First-principles data

tetragonal Nb4CN3 (P4/mmm, #123) / r2SCAN meta-GGA / E_f -1.01 eV/atom
rhombohedral Co2LiNaO4 (R-3m, #166), superlattice period 1 + 1 / DFT (PBEsol) / E_f -1.48 eV/atom
hexagonal WTa2CN2 (P-6m2, #187) / WC / E_f -0.74 eV/atom
ZrNbCN (P3m1) / DFT (PBEsol) / E_f -1.16 eV/atom
cubic SnCoNb (F-43m, #216) / PET-OMat-S (machine-learned potential) / E_f -0.31 eV/atom
rhombohedral Sr2N (R-3m, #166) / r2SCAN meta-GGA / E_f -0.69 eV/atom
trigonal GaSbBP3 (P3m1, #156) / LAK (remark: doubtful: it includes the strain energy of another functional's geometry) / E_f 0.12 eV/atom
Li8SeS3 (Pm-3m) / DFT (PBEsol) / E_f -1.33 eV/atom
trigonal VMoC2 (P-3m1, #164) / revPBE / E_f -0.13 eV/atom
hexagonal SnAg2Au (P-6m2, #187) / DFT (PBEsol) / E_f 0.06 eV/atom
rhombohedral MoTiC (R3m, #160) / r2SCAN meta-GGA / E_f -0.48 eV/atom
fergusonite NbYO4 (C2/c, #15) / DFT (PBE) (remark: doubtful: it includes the strain energy of another functional's geometry) / E_f -3.15 eV/atom